[r²SCAN-D4//ωB97X-D3(BJ)] gas-phase ion-pair dissociation e⁻ + BHI → BI⁺ + H⁻ + e⁻ (remark: not checked against measurements): Eth (thermochemical, 0 K) = 11.41 eV
[B2GP-PLYP-D3(BJ)//ωB97X-D3(BJ)] the gas-phase dissociative ionization e⁻ + Mg(NH2) → Mg + NH2⁺ + 2 e⁻ (remark: not checked against measurements): Eth (thermochemical, 0 K) = 13.02 eV
[r²SCAN-D4//ωB97X-D3(BJ)] electron-induced dipolar dissociation of gaseous Mo(CF3)Cl5 into Cl⁻ and rearranged Mo(CF3)Cl4⁺ (remark: not checked against measurements): Eth (thermochemical, 0 K) = 6.67 eV
[r²SCAN-D4//ωB97X-D3(BJ)] formation of the SiF⁺/CF3⁻ ion pair in electron collisions with free Si(CF3)F molecules (remark: not checked against measurements): Eth (thermochemical, 0 K) = 8.83 eV
[ωB97M-V//ωB97X-D3(BJ)] dissociative attachment of a free electron to Si(O)H(OH) (gas phase, products SiH(OH)⁻ and O) (remark: not checked against measurements): Eth (thermochemical, 0 K) = 5.99 eV
[r²SCAN-D4//ωB97X-D3(BJ)] dissociative electron attachment to gas-phase MoF(OH) forming OH⁻ and MoF (remark: not checked against measurements): Eth (thermochemical, 0 K) = 2.50 eV
[PBE0-D3(BJ)//ωB97X-D3(BJ)] gas-phase dissociative electron attachment e⁻ + SnCl3(OEt) → SnCl2(OEt) + Cl⁻ (remark: not checked against measurements): Eth (thermochemical, 0 K) = -0.01 eV
[CCSD(T)//ωB97X-D3(BJ)] the gas-phase dissociative ionization e⁻ + C2H3F → CHF=CH⁺ (rearranged) + H + 2 e⁻, parent molecule: fluoroethylene: Eth (thermochemical, 0 K) = 13.61 eV
[PBE0-D3(BJ)//ωB97X-D3(BJ)] gas-phase dissociative ionization e⁻ + TeMe(NHMe) → TeMe + NHMe⁺ (rearranged) + 2 e⁻ (remark: not checked against measurements): Eth (thermochemical, 0 K) = 7.96 eV
[PBE0-D3(BJ)//ωB97X-D3(BJ)] dissociative ionization of gaseous CoCl2(PH3) to CoCl2⁺ + PH3 + 2e⁻ by electron impact (remark: not checked against measurements): Eth (thermochemical, 0 K) = 11.15 eV
[B2GP-PLYP-D3(BJ)//ωB97X-D3(BJ)] dissociative electron capture by gaseous RhCl2(OH) to form the RhCl2⁻ anion and neutral OH (remark: not checked against measurements; a ground state's spin is unsure): Eth (thermochemical, 0 K) = -1.06 eV
[B2GP-PLYP-D3(BJ)//ωB97X-D3(BJ)] gas-phase electron-impact dissociative ionization ZnCl(NC4H8) + e⁻ → Cl⁺ + Zn(NC4H8) + 2e⁻, ligand: pyrrolidino (remark: not checked against measurements): Eth (thermochemical, 0 K) = 17.41 eV
[r²SCAN-D4//ωB97X-D3(BJ)] the gas-phase dissociative ionization e⁻ + MoH2F → MoH2⁺ (rearranged) + F + 2 e⁻ (remark: not checked against measurements): Eth (thermochemical, 0 K) = 12.57 eV
[PBE0-D3(BJ)//ωB97X-D3(BJ)] the gas-phase dissociative ionization e⁻ + As(OMe)3 → As(OMe)2⁺ + OCH3 + 2 e⁻ (remark: not checked against measurements): Eth (thermochemical, 0 K) = 10.11 eV
[ωB97M-V//ωB97X-D3(BJ)] gas-phase dissociative ionization e⁻ + ZrCp2Me → ZrCp2⁺ + CH3 + 2 e⁻ (remark: not checked against measurements): Eth (thermochemical, 0 K) = 8.16 eV
[ωB97M-V//ωB97X-D3(BJ)] gas-phase electron-impact dissociative ionization POBr2 + e⁻ → O⁺ + PBr2 + 2e⁻ (remark: not checked against measurements): Eth (thermochemical, 0 K) = 18.60 eV
[PBE0-D3(BJ)//ωB97X-D3(BJ)] gas-phase dissociative electron attachment e⁻ + SeH(OMe) → SeH⁻ + OCH3 (remark: not checked against measurements): Eth (thermochemical, 0 K) = -0.08 eV
[B2GP-PLYP-D3(BJ)//ωB97X-D3(BJ)] gas-phase dissociative ionization e⁻ + HfMeCl → HfCl + CH3⁺ + 2 e⁻ (remark: not checked against measurements; spin-contaminated): Eth (thermochemical, 0 K) = 12.84 eV
[PBE0-D3(BJ)//ωB97X-D3(BJ)] gas-phase ion-pair dissociation e⁻ + MoO2Cl2 → MoOCl2⁺ + O⁻ + e⁻ (remark: not checked against measurements): Eth (thermochemical, 0 K) = 13.69 eV
[CCSD(T)//ωB97X-D3(BJ)] gas-phase ion-pair formation e⁻ + InMeF → InF⁻ + CH3⁺ + e⁻ (remark: not checked against measurements): Eth (thermochemical, 0 K) = 10.04 eV
[B2GP-PLYP-D3(BJ)//ωB97X-D3(BJ)] gas-phase dissociative ionization e⁻ + Ir(hfac)(cod) → Ir(hfac)⁺ + cod + 2 e⁻, cod: 1,5-cyclooctadiene, hfac: hexafluoroacetylacetonato (remark: not checked against measurements): Eth (thermochemical, 0 K) = 13.59 eV
[PBE0-D3(BJ)//ωB97X-D3(BJ)] gas-phase ion-pair formation e⁻ + SiMe2(NiPr2) → SiMe2⁻ + NiPr2⁺ (rearranged) + e⁻ (remark: not checked against measurements): Eth (thermochemical, 0 K) = 7.46 eV
[B2GP-PLYP-D3(BJ)//ωB97X-D3(BJ)] dissociative electron attachment to gas-phase RhO(OH) yielding O⁻ and Rh(OH) (remark: not checked against measurements): Eth (thermochemical, 0 K) = 2.99 eV
[PBE0-D3(BJ)//ωB97X-D3(BJ)] gas-phase dissociative electron attachment e⁻ + SiEtF → SiF⁻ + C2H5 (remark: not checked against measurements): Eth (thermochemical, 0 K) = 1.96 eV